- Tl4OBr2 (P21/m): r²SCAN+rVV10 average net Bader charge per Tl atom 0.63 e, average net Bader charge per O atom -1.17 e, average net Bader charge per Br atom -0.68 e
- C6H5FN2O4 (#7): r²SCAN+rVV10 average net Bader charge per C atom 1.10 e, average net Bader charge per H atom 0.33 e, average net Bader charge per O atom -1.23 e, average net Bader charge per N atom -1.32 e, average net Bader charge per F atom -0.67 e
- GaAg6Mg3 (#11): DFT (r2SCAN) average net Bader charge per Mg atom 1.56 e, average net Bader charge per Ag atom -0.79 e, average net Bader charge per Ga atom 0.06 e
- Ga2ZnAgSr (#119): DFT (r2SCAN) average net Bader charge per Sr atom 1.39 e, average net Bader charge per Ag atom -0.56 e, average net Bader charge per Zn atom -0.14 e, average net Bader charge per Ga atom -0.34 e
- Nb3C2 (#167): DFT (r2SCAN) average net Bader charge per Nb atom 1.27 e, average net Bader charge per C atom -1.91 e
- YbCuAl (P-62m): DFT (r2SCAN) average net Bader charge per Yb atom 1.28 e, average net Bader charge per Cu atom -1.63 e, average net Bader charge per Al atom 0.34 e
- Al2Pd8Ge (#12): DFT (r2SCAN) average net Bader charge per Pd atom -0.55 e, average net Bader charge per Al atom 1.96 e, average net Bader charge per Ge atom 0.49 e
- rhombohedral ZnPrPO: DFT (r2SCAN) average net Bader charge per Pr atom 2.07 e, average net Bader charge per Zn atom 0.66 e, average net Bader charge per P atom -1.31 e, average net Bader charge per O atom -1.41 e
- Al3Zn5Ca2 (#115): DFT (r2SCAN) average net Bader charge per Ca atom 1.38 e, average net Bader charge per Zn atom -0.57 e, average net Bader charge per Al atom 0.03 e
- Ni5V3Ti4 (#38): DFT (r2SCAN) average net Bader charge per Ti atom 1.21 e, average net Bader charge per V atom 0.27 e, average net Bader charge per Ni atom -1.13 e
- C8H6CuN3 (#14): r²SCAN+rVV10 average net Bader charge per Cu atom 0.70 e, average net Bader charge per C atom 0.35 e, average net Bader charge per N atom -1.31 e, average net Bader charge per H atom 0.07 e
- PtCa (#194): DFT (r2SCAN) average net Bader charge per Ca atom 1.38 e, average net Bader charge per Pt atom -1.38 e
- BiAg2Cl6 (#136): r²SCAN+rVV10 average net Bader charge per Ag atom 0.78 e, average net Bader charge per Bi atom 1.75 e, average net Bader charge per Cl atom -0.55 e
- PdBiAgF6 (#102): DFT (r2SCAN) average net Bader charge per Ag atom 0.82 e, average net Bader charge per Bi atom 2.26 e, average net Bader charge per Pd atom 1.33 e, average net Bader charge per F atom -0.73 e
- NbCu2Zn (P4/mmm): DFT (r2SCAN) average net Bader charge per Nb atom 0.68 e, average net Bader charge per Cu atom -0.41 e, average net Bader charge per Zn atom 0.14 e
- Rb4CdF6 (R-3c): DFT (r2SCAN) average net Bader charge per Rb atom 0.89 e, average net Bader charge per Cd atom 1.43 e, average net Bader charge per F atom -0.84 e
- CoMoB3 (#63): DFT (r2SCAN) average net Bader charge per Mo atom 1.07 e, average net Bader charge per Co atom 0.26 e, average net Bader charge per B atom -0.44 e
- InPdZr2 (#123): DFT (r2SCAN) average net Bader charge per Zr atom 1.14 e, average net Bader charge per Pd atom -1.39 e, average net Bader charge per In atom -0.89 e
- ZrInAuTe3 (#11): r²SCAN+rVV10 average net Bader charge per Au atom -0.38 e, average net Bader charge per In atom 0.58 e, average net Bader charge per Zr atom 1.76 e, average net Bader charge per Te atom -0.65 e
- Cs2GeW3O12 (#5): DFT (r2SCAN) average net Bader charge per Cs atom 0.92 e, average net Bader charge per Ge atom 2.63 e, average net Bader charge per W atom 3.14 e, average net Bader charge per O atom -1.16 e
- LaSi3 (#194): DFT (r2SCAN) average net Bader charge per La atom 1.47 e, average net Bader charge per Si atom -0.49 e
- SrNa4Sb2 (#166): r²SCAN+rVV10 average net Bader charge per Na atom 0.77 e, average net Bader charge per Sr atom 1.38 e, average net Bader charge per Sb atom -2.24 e
- NbCuS3 (#63): DFT (r2SCAN) average net Bader charge per Cu atom 0.61 e, average net Bader charge per Nb atom 1.92 e, average net Bader charge per S atom -0.84 e
- LaAg3Al2 (Cmcm): DFT (r2SCAN) average net Bader charge per La atom 1.55 e, average net Bader charge per Ag atom -1.27 e, average net Bader charge per Al atom 1.13 e
- Tl2NaCsI4 (#10): r²SCAN+rVV10 average net Bader charge per Cs atom 0.78 e, average net Bader charge per Na atom 0.89 e, average net Bader charge per Tl atom 0.60 e, average net Bader charge per I atom -0.72 e
- Ge13Si18P (#6): DFT (r2SCAN) average net Bader charge per Ge atom -0.20 e, average net Bader charge per Si atom 0.22 e, average net Bader charge per P atom -1.36 e
- TiCuAuIn (F-43m): DFT (r2SCAN) average net Bader charge per Ti atom 1.41 e, average net Bader charge per Cu atom -0.45 e, average net Bader charge per Au atom -1.33 e, average net Bader charge per In atom 0.37 e
- InBa2TeSe5 (#36): r²SCAN+rVV10 average net Bader charge per Ba atom 1.47 e, average net Bader charge per In atom 1.09 e, average net Bader charge per Te atom 0.63 e, average net Bader charge per Se atom -0.93 e
- Mg2Cu2SbAs (Pm): DFT (r2SCAN) average net Bader charge per Mg atom 1.62 e, average net Bader charge per Cu atom -0.56 e, average net Bader charge per Sb atom -0.97 e, average net Bader charge per As atom -1.16 e
- Sn3CuAs4 (#31): r²SCAN+rVV10 average net Bader charge per Cu atom 0.22 e, average net Bader charge per Sn atom 0.73 e, average net Bader charge per As atom -0.60 e
- Pd6RuV2 (#12): DFT (r2SCAN) average net Bader charge per V atom 1.23 e, average net Bader charge per Ru atom -0.21 e, average net Bader charge per Pd atom -0.37 e
- LuBa2O4 (#139): DFT (r2SCAN) average net Bader charge per Ba atom 1.55 e, average net Bader charge per Lu atom 2.19 e, average net Bader charge per O atom -1.32 e